First-principles data

[harmonic transition-state theory on optB88-vdW//rev-vdW-DF2] elementary step Ti(CH3CH(CH2)CH3)Br3* → TiBr3* + CH3CH(CH2)CH3* over γ-TiAl(110) with Al termination (remark: the same calculation in rev-vdW-DF2 missed its lab check on barriers): log10 k_f(200 °C) in s⁻¹ = 8.8, log10 k_f(300 °C) in s⁻¹ = 9.5, log10 k_f(400 °C) in s⁻¹ = 10.0, log10 k_b (s⁻¹ per site, unit coverages) at 300 °C = 9.8
[harmonic transition-state theory on optB88-vdW//rev-vdW-DF2] the reaction SiF3CH3* → CH3* + SiF3* on Ru(0001) (remark: the same calculation in rev-vdW-DF2 missed its lab check on barriers): log10 k_f(200 °C) in s⁻¹ = 2.1, log10 k_f(300 °C) in s⁻¹ = 3.6, log10 k_f(400 °C) in s⁻¹ = 4.7, log10 k_b (s⁻¹ per site, unit coverages) at 300 °C = -1.1, reactive sticking coefficient at 300 °C (log10) = -8.6
[harmonic transition-state theory on optB88-vdW//rev-vdW-DF2] the reaction CH3CH2OH* + O* → CH3CH2O* + OH* on Mo(110) (remark: the same calculation in rev-vdW-DF2 missed its lab check on barriers): log10 of the forward rate coefficient in s⁻¹ per surface site at 200 °C, for unit coverages of the reactants = 12.1, log10 of the forward rate coefficient in s⁻¹ per surface site at 300 °C, for unit coverages of the reactants = 12.2, log10 of the forward rate coefficient in s⁻¹ per surface site at 400 °C, for unit coverages of the reactants = 12.2, log10 k_b (s⁻¹ per site, unit coverages) at 300 °C = 7.9
[harmonic transition-state theory on RPBE//rev-vdW-DF2] bond scission of adsorbed HN(CH3)2 that gives CH3NHCH2* and H* on rhodium (111): log10 k_f(200 °C) in s⁻¹ = 4.7, log10 k_f(300 °C) in s⁻¹ = 6.1, log10 k_f(400 °C) in s⁻¹ = 7.1, log10 k_b (s⁻¹ per site, unit coverages) at 300 °C = 5.6, reactive sticking coefficient at 300 °C (log10) = -8.0
[harmonic transition-state theory on rev-vdW-DF2] H* + Ta(C2H5)(CH3)3Cl* → C2H6* + Ta(CH3)3Cl* on Al-terminated Al3Ta(110) (remark: this method missed its lab check on barriers; a lower minimum lies just before the saddle; only an estimate, as no saddle converged): log10 of the forward rate coefficient in s⁻¹ per surface site at 200 °C, for unit coverages of the reactants = 7.5, log10 of the forward rate coefficient in s⁻¹ per surface site at 300 °C, for unit coverages of the reactants = 8.6, log10 of the forward rate coefficient in s⁻¹ per surface site at 400 °C, for unit coverages of the reactants = 9.4
[harmonic transition-state theory on rev-vdW-DF2] CH3CHC* → CH2CHC* + H* on the Si-terminated NiSi2(111) surface (remark: this method missed its lab check on barriers): log10 k_f(200 °C) in s⁻¹ = 3.1, log10 k_f(300 °C) in s⁻¹ = 4.8, log10 k_f(400 °C) in s⁻¹ = 6.1, log10 k_b (s⁻¹ per site, unit coverages) at 300 °C = 4.6
[harmonic transition-state theory on r2SCAN+rVV10//rev-vdW-DF2] SiHI3* → SiHI2* + I* on the Si-terminated TaSi2(10-12) surface (remark: the same calculation in rev-vdW-DF2 missed its lab check on barriers): log10 k_f(200 °C) in s⁻¹ = 10.1, log10 k_f(300 °C) in s⁻¹ = 10.5, log10 k_f(400 °C) in s⁻¹ = 10.8, reactive sticking coefficient at 300 °C (log10) = -1.4
[harmonic transition-state theory on RPBE//rev-vdW-DF2] surface reaction MoO(HCl)(NH)Cl2(ads) → MoO(NH)Cl2(ads) + HCl(ads) on Mo/N-terminated β-Mo2N(001) (remark: only an estimate, as no saddle converged): log10 k_f(200 °C) in s⁻¹ = 12.8, log10 k_f(300 °C) in s⁻¹ = 12.7, log10 k_f(400 °C) in s⁻¹ = 12.7
[harmonic transition-state theory on r2SCAN+rVV10//rev-vdW-DF2] H2O(ad) + O(ad) → 2 OH(ad) on (111)-oriented Pt (remark: the same calculation in rev-vdW-DF2 missed its lab check on barriers): log10 of the forward rate coefficient in s⁻¹ per surface site at 200 °C, for unit coverages of the reactants = 5.3, log10 of the forward rate coefficient in s⁻¹ per surface site at 300 °C, for unit coverages of the reactants = 6.4, log10 of the forward rate coefficient in s⁻¹ per surface site at 400 °C, for unit coverages of the reactants = 7.2
[harmonic transition-state theory on r2SCAN+rVV10//rev-vdW-DF2] dissociation of adsorbed SiHBr3 into SiHBr2* and Br* on Si-terminated t-WSi2(112) (tetragonal) (remark: the same calculation in rev-vdW-DF2 missed its lab check on barriers): log10 k_f(200 °C) in s⁻¹ = 8.5, log10 k_f(300 °C) in s⁻¹ = 9.2, log10 k_f(400 °C) in s⁻¹ = 9.7, log10 k_b (s⁻¹ per site, unit coverages) at 300 °C = -5.5, reactive sticking coefficient at 300 °C (log10) = -3.4
[harmonic transition-state theory on r2SCAN+rVV10//rev-vdW-DF2] reaction Ti(CH3CH(CH3)O)2(NH2)* → Ti(CH3CH(CH3)OH)(CH3CH(CH3)O)(NH)* on N/Ti-terminated TiN(100) (remark: the same calculation in rev-vdW-DF2 missed its lab check on barriers): log10 k_f(200 °C) in s⁻¹ = -5.6, log10 k_f(300 °C) in s⁻¹ = -2.3, log10 k_f(400 °C) in s⁻¹ = 0.0, log10 k_r (s⁻¹) for the reverse reaction at 300 °C = 12.6
[harmonic transition-state theory on r2SCAN+rVV10//rev-vdW-DF2] W(CO)4* → W(CO)3* + CO* on W(110) (remark: the same calculation in rev-vdW-DF2 missed its lab check on barriers; the barrier may be far too high, as the path may not begin at the reactant's lowest pose): log10 k_f(200 °C) in s⁻¹ = 5.9, log10 k_f(300 °C) in s⁻¹ = 7.1, log10 k_f(400 °C) in s⁻¹ = 7.9, log10 k_b (s⁻¹ per site, unit coverages) at 300 °C = 6.3
[harmonic transition-state theory on r2SCAN+rVV10//rev-vdW-DF2] Cl* + NH3* → HCl* + NH2* on Si-terminated NbSi2(10-12) (remark: the same calculation in rev-vdW-DF2 missed its lab check on barriers): log10 of the forward rate coefficient in s⁻¹ per surface site at 200 °C, for unit coverages of the reactants = -0.9, log10 of the forward rate coefficient in s⁻¹ per surface site at 300 °C, for unit coverages of the reactants = 1.6, log10 of the forward rate coefficient in s⁻¹ per surface site at 400 °C, for unit coverages of the reactants = 3.3, log10 k_b (s⁻¹ per site, unit coverages) at 300 °C = 7.3
[harmonic transition-state theory on optB88-vdW//rev-vdW-DF2] CHCHCHC(ads) → CHCHC(ads) + CH(ads) on NiSi(010) (Ni–Si termination, axis order b < a < c) (remark: the same calculation in rev-vdW-DF2 missed its lab check on barriers; the surface itself rearranges): log10 k_f(200 °C) in s⁻¹ = -5.5, log10 k_f(300 °C) in s⁻¹ = -2.3, log10 k_f(400 °C) in s⁻¹ = 0.0, log10 k_b (s⁻¹ per site, unit coverages) at 300 °C = -2.0
[harmonic transition-state theory on r2SCAN+rVV10//rev-vdW-DF2] detachment of acac from BH2 in BH2OC(CH3)(CHC(CH3)(O))* on Ir(211), with both fragments remaining adsorbed, acac: acetylacetonate (remark: the same calculation in rev-vdW-DF2 missed its lab check on barriers; a bond is so stretched that an adsorbate may be little more than its pieces; the barrier may be far too high, as the path may not begin at the reactant's lowest pose; the saddle is mainly another motion than the bond's breaking; further bonds break past the saddle): log10 k_f(200 °C) in s⁻¹ = 4.6, log10 k_f(300 °C) in s⁻¹ = 6.0, log10 k_f(400 °C) in s⁻¹ = 6.9
[harmonic transition-state theory on r2SCAN+rVV10//rev-vdW-DF2] reaction Cu(acac)2* → Cu(CH3C(O)CHC(CH2)O)(acac)* + H* on Al-terminated θ-CuAl2(001) precovered with 5.5 C2H5 per nm², 1.83 nm² cell, acac: acetylacetonate (remark: the same calculation in rev-vdW-DF2 missed its lab check on clean surfaces' barriers; the surface itself rearranges; it may split as it lands; the layer rearranges into a higher form than its reference, and a lower one may exist; may be too fast, as any rise to the separated fragments isn't counted): log10 k_f(200 °C) in s⁻¹ = -1.3, log10 k_f(300 °C) in s⁻¹ = 0.5, log10 k_f(400 °C) in s⁻¹ = 1.7
[harmonic transition-state theory on r2SCAN+rVV10//rev-vdW-DF2] splitting of surface-bound SiCl3OC(CH3)(CHC(CH3)(O)) into acac* and SiCl3* on the Co/Si-terminated (100) facet of CoSi, acac: acetylacetonate (remark: the same calculation in rev-vdW-DF2 missed its lab check on barriers; a lower, chelated state may have been missed; only an estimate, as no saddle converged; the slab's lower magnetic state isn't used): log10 k_f(200 °C) in s⁻¹ = 4.5, log10 k_f(300 °C) in s⁻¹ = 6.0, log10 k_f(400 °C) in s⁻¹ = 7.1
[harmonic transition-state theory on rev-vdW-DF2] surface decomposition of SiI2N(CH3)2* to SiIN(CH3)2* + I* on the Si termination of TiSi2(111) in the C54 phase (remark: this method missed its lab check on barriers): log10 k_f(200 °C) in s⁻¹ = 10.0, log10 k_f(300 °C) in s⁻¹ = 10.5, log10 k_f(400 °C) in s⁻¹ = 10.8, log10 k_b (s⁻¹ per site, unit coverages) at 300 °C = 9.5
[harmonic transition-state theory on r2SCAN+rVV10//rev-vdW-DF2] reaction Ni(cyclo[CCHCHCHCH])(Cp)* → Ni(Cp)* + cyclo[CCHCHCHCH]* on Ni(111) (remark: the same calculation in rev-vdW-DF2 missed its lab check on barriers; no saddle, and the path may rise further): log10 k_f(200 °C) in s⁻¹ = 4.3, log10 k_f(300 °C) in s⁻¹ = 5.7, log10 k_f(400 °C) in s⁻¹ = 6.7, log10 k_b (s⁻¹ per site, unit coverages) at 300 °C = 12.6
[harmonic transition-state theory on optB88-vdW//rev-vdW-DF2] bond scission of adsorbed CH3CH2CH that gives CH3CH2C* and H* on cobalt (0001) (remark: the same calculation in rev-vdW-DF2 missed its lab check on barriers): log10 k_f(200 °C) in s⁻¹ = 12.7, log10 k_f(300 °C) in s⁻¹ = 12.8, log10 k_f(400 °C) in s⁻¹ = 12.8, log10 k_b (s⁻¹ per site, unit coverages) at 300 °C = 7.2
[harmonic transition-state theory on rev-vdW-DF2] the reaction (Cp)* → cyclo[CCHCHCHCH]* + H* on Al/Co-terminated CoAl(110) (remark: this method missed its lab check on barriers): log10 k_f(200 °C) in s⁻¹ = 6.6, log10 k_f(300 °C) in s⁻¹ = 7.9, log10 k_f(400 °C) in s⁻¹ = 8.8, log10 k_b (s⁻¹ per site, unit coverages) at 300 °C = 8.0
[harmonic transition-state theory on rev-vdW-DF2] surface reaction MoI3_ads → MoI2_ads + I_ads on tetragonal MoSi2(110) terminated by both Mo and Si atoms (remark: this method missed its lab check on barriers; the saddle has no imaginary mode on a rigid slab): log10 k_f(200 °C) in s⁻¹ = 6.4, log10 k_f(300 °C) in s⁻¹ = 7.4, log10 k_f(400 °C) in s⁻¹ = 8.1, log10 k_b (s⁻¹ per site, unit coverages) at 300 °C = 9.9
[harmonic transition-state theory on rev-vdW-DF2] CH3C(CH2)NCH* → CH3C(CH)NCH* + H* on the Si-terminated CoSi2(111) surface (remark: this method missed its lab check on barriers): log10 k_f(200 °C) in s⁻¹ = 10.0, log10 k_f(300 °C) in s⁻¹ = 10.4, log10 k_f(400 °C) in s⁻¹ = 10.8, log10 k_b (s⁻¹ per site, unit coverages) at 300 °C = 8.3